DFT results

DFT-PBEsol run on Zn2YGe2 (space group No. 164) finished: theoretical band gap = 0.0 eV
DFT-HSE06 run on AlPdYSi2 (space group No. 119) finished: theoretical band gap = 0.0 eV
DFT-HSE06 run on ordered Ba0.8Ca0.2Te (space group No. 166), at the lattice parameters of Ba4SrTe5 finished: theoretical smallest direct gap = 2.857 eV
DFT (LDA) run on Ga3In2P4As (space group No. 44) finished: hole mass (harmonic mean over directions) = 0.138 m_e
PET-MAD-S 1.6 (machine-learned potential) run on ZnScBa (space group No. 123) (remark: without LO-TO splitting) finished: highest zone-center phonon frequency = 188 cm-1
DFT-r2SCAN run on AlInCdSe3Te (space group No. 1), +1.2% strain applied along the [100] axis finished: theoretical smallest direct gap = 1.760 eV
BEEF-vdW run on CaBaPF (space group No. 129) finished: theoretical band gap = 1.7 eV
vdW-DF3-opt1 run on PdTa (space group No. 129), +3% biaxial strain parallel to (001) (remark: without LO-TO splitting) finished: highest zone-center phonon frequency = 181 cm-1
DFT-r2SCAN run on In3Mg (space group No. 139), at the lattice parameters of TiIn3 finished: density of states within about 0.2 eV of the Fermi level = 0.348 states/eV per atom, mean Fermi velocity = 14.25 10⁵ m/s
DFT-r2SCAN run on beta-zirconium monosilicide finished: phonon-limited resistivity at 300 K = 13 μΩ cm; vs measured: ZrSi (phase not stated): resistivity 49 μΩ cm (298 K)
PET-MAD-S 1.6 (machine-learned potential) run on InCuIrZr (space group No. 216) finished: volume = 17 Å³/atom
WC run on Zn3CdSe3Te (space group No. 156) finished: mean electron effective mass = 0.07 m_e
DFT-HSE06 run on Zn2Pd (space group No. 225) finished: volume = 17 Å³/atom
PET-OMat-S (machine-learned potential) run on Sr4N2BrI (space group No. 166) finished: formation energy = -1.3 eV/atom
DFT-HSE06 run on GaVO4 (gallium vanadate) (space group No. 13), at the lattice parameters of InVO4 finished: theoretical band gap = 2.9 eV
DFT-HSE06 run on CrZnF6 (space group No. 148), -2.4% strain applied along the [0001] axis finished: volume = 13 Å³/atom
DFT-HSE06 run on Cd3ZnSSe2Te (space group No. 8), +2% strain applied along the [010] axis (remark: without LO-TO splitting) finished: highest zone-center phonon frequency = 263 cm-1
DFT-HSE06 run on CuIrZr (space group No. 63), P = 20 GPa finished: density of states within about 0.2 eV of the Fermi level = 0.456 states/eV per atom
HSE06+D3(BJ) run on 2H-tantalum diselenide, +1.6% [1-100] uniaxial strain, lateral dimensions fixed (remark: without LO-TO splitting) finished: highest zone-center phonon frequency = 280 cm-1
DFT-HSE06 run on SnGaYLa (space group No. 38) finished: bulk modulus = 64 GPa
DFT-PBEsol run on BaRu2S4O2 (space group C2) finished: density of states within about 0.2 eV of the Fermi level = 0.268 states/eV per atom, shear modulus (Hill average) = 15.94 GPa, Young's modulus (Hill average) = 43.67 GPa, Poisson's ratio (Hill average) = 0.370, longitudinal speed of sound in a polycrystal = 4.065 km/s, transverse speed of sound in a polycrystal = 1.847 km/s
DFT-PBEsol run on HfTaNbC3 (space group P4mm) finished: formation energy = -0.8 eV/atom
PET-OMat-S (machine-learned potential) run on GaIn4PAs4 (space group No. 44), -1.6% strain applied along the [010] axis finished: volume = 28 Å³/atom
DFT-PBEsol run on ScZr3 (space group P-6m2), on the lattice of YZr3 finished: resistivity times mean free path, ρλ (in the basal plane) = 18.26 10⁻¹⁶ Ω m², resistivity times mean free path, ρλ (along c) = 36.78 10⁻¹⁶ Ω m²